| Formula | Symmetry | Case | Theory | Remark | CBM effective mass [m0] |
|---|---|---|---|---|---|
| barium strontium titanium oxide (BaSrTi2O6) | #6 | [010] axis strained uniaxially by +0.75% | PBE | doubtful: the cells may differ in a second way, such as a distortion that only some of them made, so their differences needn't come from the stated change | 0.58 |